Calculations on Cu as a dilute alloying solute in WHfC2 (P63/mmc) with DFT-r2SCAN yield a dilute heat of solution of Cu of 3.27 eV, a copper solution energy E_sol at saturation of 3.27 eV, a ΔV per Cu atom of 9.6 Å3 and a change in heat of solution ΔH_sol on going from the elemental reference to saturation of 0.00 eV.
Calculations on Zn4Ni12N3 (Im-3m) with DFT-r2SCAN (remark: the magnetic order is undecided) yield a total magnetic moment per atom of 0.07 μ_B/atom.
With DFT-r2SCAN, we obtain for HgCuSiPS2(20-1) surface (C2/m) (remark: perhaps lowered by a distortion) a surface energy of 0.13 J m-2.
Calculations on Ra2P(110) surface (I-42d) with r2SCAN+D4 yield a vacuum work function of 2.35 eV.
With HSE06 (on a learned potential's structures, which DFT didn't relax again where its forces were small, with any size correction from that potential's own relaxations, and in HSE06's lattice), we obtain for Ca2Ta2O7 (Fd-3m) (ion: H, by: interstitial, directions: 1) a lowest barrier to long-range interstitial H migration with the HSE06 hybrid functional of 1.73 eV.
With r2SCAN+rVV10, we obtain for MgYLa2O5Cl (Pcca) a ΔH_f of -3.47 eV/atom.
Calculations on Ta2CdO6 (P-31m) with DFT-HSE06 yield a total magnetic moment per atom of 0.00 μ_B/atom.
Calculations on Ac3MgIr (R3m) with r2SCAN+rVV10 yield a mean atomic volume of 33.3 Å³ per atom.
With DFT-r2SCAN, we obtain for LaScSiS (Cmcm) a ΔH_f of -1.58 eV/atom.
Calculations on PtRhSe2IF (P-1) with rev-vdW-DF2 yield a mean atomic volume of 24.4 Å³ per atom.
Calculations on PtNi2Ti(111) surface (P4/mmm) (spin polarisation off) with DFT-r2SCAN yield a vacuum work function of 5.04 eV.
With DFT-r2SCAN, we obtain for RhPt2Si (Cmcm) a ΔH_f of -0.60 eV/atom.
With DFT-r2SCAN, we obtain for GaTa3Ge5(201) surface (C2) a surface energy of 1.62 J m-2.
With DFT-r2SCAN, we obtain for Sn4Co7Zr4 (P-43m) a total magnetic moment per atom of 0.45 μ_B/atom.
Calculations on Pt4Y3Ba (Pmmn) with DFT-r2SCAN yield a bulk modulus K of 57 GPa.
With DFT-r2SCAN, we obtain for Sc3InS6 (R3) a ΔH_f of -1.79 eV/atom.
Calculations on Ta2Se (P4/nmm) with DFT-r2SCAN yield a largest {hkl} Wulff area fraction of 90 %, a Wulff shape flatness of 18.16 and a Wulff shape elongation of 1.
With DFT-r2SCAN, we obtain for Cu2AgO4(100) surface (C2/m) a ΔE_F* (r2SCAN) of 2.08 eV.
Calculations on GaCuTeS(102) surface (I212121) with r2SCAN+rVV10 yield a surface energy of 0.53 J m-2.
With r2SCAN+rVV10, we obtain for AgRhMg2Sb2 (P-4m2) a ΔH_f of -0.42 eV/atom.
Calculations on GaNi2ReTi2(11-20) surface (P-3m1) with learned potential, on a structure that it relaxed and DFT didn't yield an E_ads of CO (MLIP energy and geometry, no DFT relaxation) of -1.82 eV.
Calculations on Zn2Ni20MoB6(111) surface (F-43m) with DFT-r2SCAN (remark: on the Ni6Zn side of (111), next to Ni) yield a DFT-r2SCAN reaction barrier for H2O dissociation from the adsorbed molecular precursor of 0.69 eV, a r²SCAN barrier height E_b for dissociative chemisorption of gaseous H2O of 0.11 eV and a transition-state (TS) energy for H2O splitting at the r2SCAN level of 0.11 eV.
Calculations on Ag15Cu8HgP8O32 (P1) with DFT-r2SCAN (remark: the magnetic order is undecided) yield a maximum local magnetic moment of 0.51 μ_B and a volume magnetization μ_0M of 0.01 T.
Calculations on PtNi2Ta(010) surface (Pmn21) (spin polarisation off) with DFT-r2SCAN yield a surface energy of 2.20 J m-2.
Calculations on CsGe2SiAsP2 (C2/m) with r2SCAN+rVV10 yield a mass density of 4.06 g cm⁻³, an E_compound − E_competing phases of 44 meV atom⁻¹ and an energy of cohesion of 3.70 eV/atom.
Calculations on La14Na2Ge7Te8 (C2/m) with DFT-r2SCAN yield a mass density of 5.54 g cm⁻³, an E_compound − E_competing phases of 118 meV atom⁻¹, an energy of cohesion of 4.65 eV/atom and a density of states at the Fermi level of 0.18 per eV per atom.
With DFT-r2SCAN, we obtain for Nb3Zr2N6 (P63/mcm) a bulk modulus K of 261 GPa.
As measured, PtSi (Pnma) has a density of 12.4 g/cm³ (300 K). Calculations on orthorhombic PtSi (Pnma) with r2SCAN+rVV10 yield a mass density of 12.39 g cm⁻³, an E_compound − E_competing phases of -38 meV atom⁻¹, an energy of cohesion of 6.15 eV/atom and a density of states at the Fermi level of 0.22 per eV per atom.
With DFT-r2SCAN, we obtain for Be12Cu3Pt2Ge (Imm2) a mean atomic volume of 9.5 Å³ per atom.
Calculations on the (110) surface of Cr5B4 (P42/mmc) (no spin) with DFT-PBEsol yield a surface energy of 3.35 J m-2.
With DFT-r2SCAN, we obtain for NiSr2O4(001) surface (Pbam) (spin polarisation off) (remark: perhaps lowered by a distortion) a surface energy of 0.78 J m-2.
Calculations on BiAs3O6 (P-1) with r2SCAN+rVV10 yield an E_exf of 25.5 meV/Å^2.